amorphous InGaZnO4 film surface with an areal OH density of 6.9/nm², reaction O-H* + HfCl4 → O-HfCl3* + HCl at a full inhibitor layer of (dimethylamino)trimethylsilane (bound by SiMe3(NMe2) + H* → SiC3H9* + C2H7N; 3.4 per nm²), supercell area of 1.16 nm²; optB88-vdW//r²SCAN+rVV10 (remark: not checked against measurements; from a constrained structure, not a true saddle; one patch of a glass that a learned potential made; the slab has a lower form; the true top may be higher); energy of the transition state with respect to the separated reactants: 1.23 eV; surface reaction barrier starting from the adsorbed state: 1.72 eV; inhibitor-induced shift in transition-state energy (inhibited minus uninhibited surface, each at its best site): 2.89 eV
CHC(C)NH2 adsorbed on Co(0001); RPBE//rev-vdW-DF2 (remark: the same calculation in rev-vdW-DF2 missed its lab check); ΔE_f (vs. CH4(g), NH3(g), H2(g)): 5.14 eV
hydroxylated m-ZrO2(-111) with 4.5 bridging OH/nm², reaction Ru(tmm)(CO)3 → Ru(tmm)(CO)2* + CO (Ru(tmm)(CO)3 = tricarbonyl(trimethylenemethane)ruthenium) at a full inhibitor layer of butanethiol (bound by BuSH + OH* → C4H9S* + H2O; 3.0 per nm²), supercell area of 1.33 nm²; r²SCAN+rVV10 (remark: an unconfirmed saddle); Bader charge on the reacting O atom in the transition state: -1.26 e; Bader charge on the reacting Ru atom in the transition state: 0.88 e; Bader charge on the reacting C atom in the transition state: 1.03 e
α-quartz O2Si, N incorporated on the O sublattice, charge 0, spin 1/2, about C1 symmetry, nucleus: Si with 3 O at 1.61 to 1.62 Å and 1 N at 1.70 Å, 1.7 Å from the atom with the most spin, mean of 2 alike; HSE06 (remark: the isotropic part lacks core polarization); A_iso(²⁹Si): 38.4 MHz; axial component b of the ²⁹Si hyperfine tensor (A∥ = a + 2b): -0.75 MHz
C11b MoSi2(110) / about 5 Å of melt-quenched TiN / C11b MoSi2(110) junction, mean over 3 small models, layers listed bottom up, close-packed rows aligned; r2SCAN (remark: this method missed its lab check; a learned potential made the glass; the film has reacted with the leads); W_sep (rigid) at the weakest rigid cut: 2.95 J m-2; work of separation with relaxation, at the weakest rigid cut: 2.07 J m-2
otherwise H-covered Si(110), band of the bend of GeH bonded to two Ge and two Si (2 modes per cell) at the reacting site after the step GeH3* → GeH* + H2(g) (at two bonded surface atoms (Ge-GeH3 and Ge-H)), 1.3 nm² cell; PBEsol (remark: not checked against measurements; the product may have lower forms); surface-normal component of the infrared intensity per cell: 2.2 km/mol
gas-phase reaction Nb(CH3O)5 → NbH(CH3O)4 + HCHO; ωB97M-V//PBE0-D3(BJ) (remark: not checked against measurements); enthalpy of reaction at 298 K: 204.0 kJ/mol
MgO [Fm-3m], Hf incorporated on the Mg sublattice, charge state +2; r2SCAN (remark: such values missed their lab check); initial-state O 1s core-level binding-energy shift relative to the perfect crystal, averaged over 6 atoms 2.1 Å from the defect center: 1.83 eV
4H-CSi, Cd incorporated on the Si sublattice, Si_h site, net magnetic moment 2 μB when the charge is 0 and 1 μB when it is -1; r2SCAN (remark: this method missed its lab check); E(1-/0) - E_VBM: 0.67 eV; E_CBM - E(1-/0): 1.94 eV
chlorinated α-Al2O3(0001), with 5.1 terminal Cl and 5.1 bridging OH per nm², etch step *AlCl + HCl(g) → *AlCl-Cl + H (on 1 Cl) (HCl splitting its H-Cl bond), 1.37 nm² cell; r²SCAN+rVV10 (remark: not checked against measurements; other bonds change too; the product isn't quite the equation's); ΔE‡_rev: 0.55 eV
pre-reaction complex in the gas-phase reaction of MoCl5 with cyclo[OSiH2OSiH2OSiH2OSiH2] to give Mo(OSiH2OSiH2OSiH2OSiH2Cl)Cl4, doublet; second reactant: a molecular model of a siloxane ring of four Si; surface modeled: silica; ωB97X-D3(BJ); Si–Cl separation for the bond created by the reaction: 3.22 Å; silicon-chlorine bond order from Mayer analysis for the bond that the reaction forms: 0.07
clean ZrN(100) surface with an adsorbed Pt_5 cluster, best structure from the search, no reaction with the substrate; PBEsol (remark: the same calculation in r2SCAN+rVV10 missed its lab check; a larger cell may hold a lower, longer shape); E_b = [n E_adatom/slab − E_cluster/slab − (n − 1) E_slab]/n: 0.61 eV; energy required to detach a single atom from the cluster onto the bare surface as an isolated adatom: 0.78 eV; energy per atom relative to the bulk metal: 0.61 eV; fragmentation energy, N → 3 + 2 atoms, both fragments adsorbed: 1.28 eV
adsorbed CH3CHCH2 on Ru(10-11); detailed balance with unit sticking on r²SCAN+rVV10//rev-vdW-DF2 (remark: the same calculation in rev-vdW-DF2 missed its lab check on binding energies); log10(k_des/s⁻¹) at 200 °C: -2.9; log10(k_des/s⁻¹) at 300 °C: 0.7; log10(k_des/s⁻¹) at 400 °C: 3.1
W(110) (clean surface), reaction HfCp(NMe2)3 → C11H22HfN3* + H* (by C-H scission; HfCp(NMe2)3 = (cyclopentadienyl)tris(dimethylamido)hafnium) at a full inhibitor layer of pyridine (bound by pyridine → C5H4N* + ½ H2; 4.7 per nm²), less one molecule per cell,, supercell area of 1.48 nm²; rev-vdW-DF2//r²SCAN+rVV10 (remark: not checked against measurements; a product has no bond to the surface, and might desorb; the inhibitors move aside, over an unknown barrier); ΔE_r for forming the adsorbed products from the non-interacting reactants: -0.20 eV
dissociative attachment process e + SnFCl → F⁻ + SnCl in the gas phase; B2GP-PLYP-D3(BJ)//ωB97X-D3(BJ) (remark: not checked against measurements); minimum energy thermochemically required for the reaction at 0 K: 1.71 eV
O-Ru(EtCp)* on amorphous TiO2 (4.1 OH nm⁻²) formed from Ru(EtCp)2 and O-H* by EtCpH elimination, reaction Ru(EtCp)* + H2 → RuH(EtCp)* + H* (with that H on an atom that held the fragment), supercell area of 1.46 nm²; r²SCAN+rVV10 (remark: one patch of a glass that a learned potential made); d_TS(H–O) of the bond formed in the reaction: 1.32 Å; d_TS(Ru–H) of the bond formed in the reaction: 1.71 Å; transition-state distance of the cleaved H-H bond: 1.04 Å; TS imaginary frequency (lower bound): 1163 cm-1; zero-point energy of the transition state less that of the separated reactants: 0.10 eV
reaction 74/7 Ni2Si(s) + Ni(CO)4(g) → 5/7 Ni31Si12(s) + 2 SiO2(s) + 4 C(s); rev-vdW-DF2 (remark: this method missed its lab check, putting depositions too far uphill); electronic energy of reaction: -9.59 eV; Gibbs free energy of reaction at 200 °C and 1 bar partial pressure of each gas: -7.83 eV; Gibbs free energy of reaction at 300 °C and 1 bar partial pressure of each gas: -7.49 eV; Gibbs free energy of reaction at 400 °C and 1 bar partial pressure of each gas: -7.15 eV
amorphous indium gallium zinc oxide with an atomic ratio of In:Ga:Zn = 1:2:1, Zn atom (bonded to 4 O; 3.80 Å from the defect) at an O vacancy holding two H (charge +2; as one H on metal and a hydroxyl; the missing O was bonded to 1 In, 2 Ga and 1 Zn; nearest metals Ga at 1.7 Å, Ga at 2.2 Å, In at 2.4 Å, Zn at 2.5 Å and Zn at 3.6 Å); r2SCAN (remark: such values missed their lab check; a learned potential made the glass; the sign means little, as η is near 1); ⁶⁷Zn quadrupole coupling C_Q (eQV_zz/h): 16.5 MHz; electric-field-gradient (EFG) asymmetry η: 0.90
gaseous GaBr3(NCMe), name: (acetonitrile)tribromogallium; B2GP-PLYP-D3(BJ)//ωB97X-D3(BJ) (remark: not checked against measurements); vertical IE: 9.64 eV; adiabatic ionisation energy: 9.13 eV; adiabatic electron affinity for forming the anion as weakly bound fragments: 1.58 eV; E(neutral) − E(anion) at the optimised anion geometry (weakly bound fragments): 3.57 eV
the reaction Ti(CH3C(CH2)CH3)Cl3* → TiCl3* + CH3C(CH2)CH3* on Al-terminated Al3Ti(110); harmonic transition-state theory on r²SCAN+rVV10//rev-vdW-DF2 (remark: the same calculation in rev-vdW-DF2 missed its lab check on barriers; may include the slab's own magnetism; the barrier may be far too high, as the path may not begin at the reactant's lowest pose); log10 of the rate constant of the forward reaction in s⁻¹ at 200 °C: 8.7; log10 of the rate constant of the forward reaction in s⁻¹ at 300 °C: 9.6; log10 of the rate constant of the forward reaction in s⁻¹ at 400 °C: 10.3; common logarithm of the rate constant of the back reaction in s⁻¹ per site, at 300 °C and unit coverages: 8.0
(21-33) twin boundary of AlB2-structured TiB2; RPBE (remark: not checked against measurements); work of separation, W_sep: 2.76 J m-2
gaseous SiH(SH), name: hydrido(sulfanyl)silicon; ωB97M-V//ωB97X-D3(BJ); Si(3p) character of the attached electron's orbital at the anion's equilibrium geometry: 87 %; S(3p) character of the attached electron's orbital at the anion's equilibrium geometry: 11 %; r_rms of the extra electron's orbital in the relaxed anion: 2.1 Å
wurtzite OZn [P6_3mc], pair made of Ti incorporated on the Zn sublattice and a Zn-site vacancy, at the global minimum of its migration energy profile; PBEsol (remark: a rival form or path lies close; not checked against measurements); P_min (q = 0), lowest principal value of the elastic dipole tensor P_ij (P > 0 for expansion): 0.8 eV; intermediate principal elastic dipole component, charge 0 (sign convention: positive = expansive): 2.5 eV; P_1 in the 0 charge state (elastic dipole principal values ordered P_1 ≥ P_2 ≥ P_3, positive for dilatation of the crystal): 3.3 eV
pre-reaction complex of the gas-phase reaction CH3CH2OH + SiH(NH2)3 → H2 + Si(NH2)3(OCH2CH3), singlet; second reactant: a molecular model of a hydride on nitride; surface modeled: silicon nitride; ωB97M-V//ωB97X-D3(BJ) (remark: not checked against measurements); enthalpy change from the free reactants at 298 K: -27.1 kJ/mol